Calculated properties

DFT (PBEsol) run on BiAlO₃ (space group P4mm) finished: average volume per atom = 12 Å3/atom
DD-r2SCANH+SOC run on Cs₂SnP₂ (space group Ibam) finished: calculated band gap = 2.6 eV